- SnO2 (P42/mnm) with Bi on 6.25% of the Sn sites (1.7×10²¹ cm⁻³), periodic array of neutral dopants, at the undoped r2SCAN lattice, no spin-orbit coupling: TASK on r2SCAN geometries (remark: not checked against measurements; its carriers are neither clearly free nor bound; the conduction band edge is ill-defined) doping-induced shift of the lowest majority-spin CBM sublevel -1.464 eV, fraction of the majority-spin conduction-band-edge spectral weight in the lowest of its split levels 46 %, doping-induced shift of the second-lowest majority-spin CBM sublevel 0.788 eV, spectral weight of the second-lowest level into which the conduction band edge splits (majority spin) 52 %
- Sn-doped 4H-SiC (P6₃mc, 3.0×10²¹ cm⁻³, 6.25% of Si sites substituted), periodic array of neutral dopants, site beside 4 C (hexagonal), at the undoped r2SCAN lattice, site symmetry 3m, no spin-orbit coupling: TASK on r2SCAN geometries (remark: not checked against measurements; another form is close in energy, and other methods may prefer it) dopant-induced shift of the lowest CBM sublevel -0.080 eV, unfolding weight of the lowest-energy CBM sublevel 25 %, doping-induced energy shift of the second level from the bottom of the split CB edge manifold 0.071 eV, spectral weight of the second-lowest level formed by splitting of the conduction band edge E_c 53 %, change in energy on doping of the third-lowest component of the split conduction band edge 0.308 eV, spectral weight of the third-lowest level into which the conduction band edge splits 10 %
- 2H-WSe2 (P63/mmc) with Re on 4.17% of the W sites (6.7×10²⁰ cm⁻³), bulk layered crystal, periodic array of neutral dopants, at the undoped r2SCAN+rVV10 lattice, site symmetry mm2, no spin-orbit coupling: r2SCAN on r2SCAN+rVV10 geometries (remark: not checked against measurements; another form is close in energy, and other methods may prefer it) doping-induced shift of the lowest majority-spin CBM sublevel -0.508 eV, fraction of the majority-spin conduction-band-edge spectral weight in the lowest of its split levels 13 %, doping-induced shift of the second-lowest majority-spin CBM sublevel 0.005 eV, spectral weight of the second-lowest level into which the conduction band edge splits (majority spin) 69 %, shift on doping of the third-lowest level into which the conduction band edge splits (majority spin) 0.130 eV, spectral weight of the third-lowest level into which the conduction band edge splits (majority spin) 12 %
- Bi-doped 4H-SiC (P6₃mc, 1.3×10²¹ cm⁻³, 2.78% of Si sites substituted), periodic array of neutral dopants, site beside 4 C (quasi-cubic), at the undoped r2SCAN lattice, site symmetry 3m, no spin-orbit coupling: TASK on r2SCAN geometries (remark: not checked against measurements; another form is close in energy, and other methods may prefer it; its carriers are neither clearly free nor bound) dopant-induced shift of the lowest CBM sublevel -0.344 eV, unfolding weight of the lowest-energy CBM sublevel 44 %, doping-induced energy shift of the second level from the bottom of the split CB edge manifold 0.031 eV, spectral weight of the second-lowest level formed by splitting of the conduction band edge E_c 47 %
- InGaZnO4 (R3m) with W on 25% of the Zn sites (3.1×10²¹ cm⁻³), crystal with Ga and Zn in separate layers, periodic array of neutral dopants, at the undoped r2SCAN lattice, site symmetry m, no spin-orbit coupling: LAK on r2SCAN geometries (remark: not checked against measurements; another form is close in energy, and other methods may prefer it; its carriers are neither clearly free nor bound; the conduction band edge is ill-defined) doping-induced shift of the lowest majority-spin CBM sublevel -0.350 eV, fraction of the majority-spin conduction-band-edge spectral weight in the lowest of its split levels 78 %, doping-induced shift of the second-lowest majority-spin CBM sublevel 0.314 eV, spectral weight of the second-lowest level into which the conduction band edge splits (majority spin) 11 %, shift on doping of the third-lowest level into which the conduction band edge splits (majority spin) 1.459 eV, spectral weight of the third-lowest level into which the conduction band edge splits (majority spin) 8 %
- As-doped 4H-SiC (P6₃mc, 3.0×10²¹ cm⁻³, 6.25% of C sites substituted), periodic array of neutral dopants, site beside 4 Si (hexagonal), at the undoped r2SCAN lattice, site symmetry 3m, no spin-orbit coupling: HSE06 on r2SCAN geometries (remark: not checked against measurements; another form is close in energy, and other methods may prefer it; its carriers are neither clearly free nor bound; the conduction band edge is ill-defined) dopant-induced shift of the lowest CBM sublevel -1.715 eV, unfolding weight of the lowest-energy CBM sublevel 14 %, doping-induced energy shift of the second level from the bottom of the split CB edge manifold -0.225 eV, spectral weight of the second-lowest level formed by splitting of the conduction band edge E_c 15 %, change in energy on doping of the third-lowest component of the split conduction band edge 0.010 eV, spectral weight of the third-lowest level into which the conduction band edge splits 44 %
- Sb-doped 3C-SiC (F-43m) with 3.12% of the C sites substituted (1.5×10²¹ cm⁻³), periodic array of neutral dopants, at the undoped r2SCAN lattice, no spin-orbit coupling: DFT-r2SCAN (remark: not checked against measurements) dopant-induced shift of the lowest CBM sublevel -0.517 eV, unfolding weight of the lowest-energy CBM sublevel 31 %, doping-induced energy shift of the second level from the bottom of the split CB edge manifold 0.073 eV, spectral weight of the second-lowest level formed by splitting of the conduction band edge E_c 66 %
- crystalline germanium (Fd-3m) doped to 1.4×10²¹ cm⁻³ with substitutional tellurium (3.12 atomic percent), periodic array of neutral dopants, at the undoped r2SCAN lattice, no spin-orbit coupling, conduction band edge taken at L: LAK on r2SCAN geometries (remark: not checked against measurements) dopant-induced shift of the lowest CBM sublevel -0.538 eV, unfolding weight of the lowest-energy CBM sublevel 22 %, doping-induced energy shift of the second level from the bottom of the split CB edge manifold -0.097 eV, spectral weight of the second-lowest level formed by splitting of the conduction band edge E_c 74 %